Computed values

When Sr<sub>3</sub>CaNi<sub>4</sub>C<sub>4</sub> [I-42m] is calculated with v2-sregTM, the mean density of states in a window of roughly ±0.4 eV centred on E<sub>F</sub> is 0.449 states/eV per atom. When WNbS<sub>2</sub>Se<sub>2</sub> [Amm2] is calculated with LDA, the mean density of states in a window of roughly ±0.4 eV centred on E<sub>F</sub> is 0.454 states/eV per atom. We ran r2SCAN on Sc<sub>6</sub>CoIr<sub>3</sub>Sn<sub>2</sub> [I4mm] and found that its mean density of states in a window of roughly ±0.4 eV centred on E<sub>F</sub> is 0.413 states/eV per atom, its spin polarization near the Fermi level is 3.11 %, its modulus of rigidity (Hill average) is 49.18 GPa, its Hill-averaged Young's modulus is 127.8 GPa, its highest zone-center phonon frequency of the computed cell is 314.9 1/cm and its highest spin magnetic moment among all atomic sites is 1.381 μ_B. When Ag<sub>10</sub>PtAu [Fmmm] (-1.5% biaxial strain in the (100) plane) is calculated with PBEsol, the mean density of states in a window of roughly ±0.4 eV centred on E<sub>F</sub> is 0.271 states/eV per atom, the energy difference ΔE with respect to the unstrained lattice is 4.300 meV per atom and the average in-plane stress (tensile positive) is -2.860 GPa. When Au<sub>2</sub>Ni<sub>3</sub>AgIn<sub>2</sub> [C222] is calculated with r2SCAN, the mean density of states in a window of roughly ±0.4 eV centred on E<sub>F</sub> is 0.635 states/eV per atom, the modulus of rigidity (Hill average) is 27.41 GPa, the Hill-averaged Young's modulus is 77.35 GPa, the highest zone-center phonon frequency of the computed cell is 200.8 1/cm, the AuAg<sub>2</sub>In–AuNi<sub>2</sub>In mixing energy (I-4m2 endmembers as reference) is 49.30 meV per atom and the Hill-averaged Poisson ratio is 0.411. We ran LDA on W<sub>2</sub>Sn<sub>2</sub>SSe<sub>7</sub> [P3m1] and found that its mean density of states in a window of roughly ±0.4 eV centred on E<sub>F</sub> is 0.213 states/eV per atom. We ran vdW-DF2 on Ag<sub>3</sub>Y<sub>6</sub>Al<sub>2</sub>In [Immm] (on the lattice of Mg3Y6Al2In) and found that its mean density of states in a window of roughly ±0.4 eV centred on E<sub>F</sub> is 0.815 states/eV per atom. When Zr<sub>3</sub>V<sub>2</sub>NbN<sub>6</sub> [P3m1] is calculated with HSE06, the mean density of states in a window of roughly ±0.4 eV centred on E<sub>F</sub> is 0.423 states/eV per atom. We ran PBEsol on Zr<sub>4</sub>V<sub>2</sub>CN<sub>5</sub> [P3m1] and found that its mean density of states in a window of roughly ±0.4 eV centred on E<sub>F</sub> is 0.435 states/eV per atom, its modulus of rigidity (Hill average) is 135.7 GPa, its Hill-averaged Young's modulus is 348.0 GPa, its c<sub>11</sub> is 469.4 GPa, its c<sub>12</sub> is 157.7 GPa and its c<sub>13</sub> is 146.5 GPa. We ran r2SCAN-L on Ta10AgAu [C2/m] and found that its mean density of states in a window of roughly ±0.4 eV centred on E<sub>F</sub> is 0.985 states/eV per atom. We ran AM05 on A7 antimony (remark: doubtful) and found that its mean density of states in a window of roughly ±0.4 eV centred on E<sub>F</sub> is 0.222 states/eV per atom. We ran r2SCAN+rVV10 on Ge<sub>4</sub>S<sub>5</sub>Te<sub>3</sub> [P3m1] and found that its mean density of states in a window of roughly ±0.4 eV centred on E<sub>F</sub> is 0.371 states/eV per atom. We ran WC on Y<sub>6</sub>Ge<sub>3</sub>Se<sub>2</sub>S [C2/m] and found that its mean density of states in a window of roughly ±0.4 eV centred on E<sub>F</sub> is 0.277 states/eV per atom. We ran PBEsol on HfZr<sub>2</sub>Ga<sub>3</sub>Al<sub>6</sub> [Fmmm] and found that its mean density of states in a window of roughly ±0.4 eV centred on E<sub>F</sub> is 0.324 states/eV per atom, its modulus of rigidity (Hill average) is 87.14 GPa, its Hill-averaged Young's modulus is 207.5 GPa, its highest zone-center phonon frequency of the computed cell is 335.6 1/cm, its HfGaAl<sub>2</sub>–ZrGaAl<sub>2</sub> mixing energy (I4/mmm endmembers as reference) is 0.001 meV per atom and its Hill-averaged Poisson ratio is 0.191. We ran PBEsol+SOC on Sc<sub>10</sub>CuAu [I4/mmm] and found that its mean density of states in a window of roughly ±0.4 eV centred on E<sub>F</sub> is 1.634 states/eV per atom, its highest spin magnetic moment among all atomic sites is 0.211 μ_B and its maximum absolute m<sub>orb</sub> over all atomic sites is 0.004 μ_B. We ran r2SCAN+D4 on Cu3SbS4 [P-43m] and found that its mean density of states in a window of roughly ±0.4 eV centred on E<sub>F</sub> is 0.290 states/eV per atom.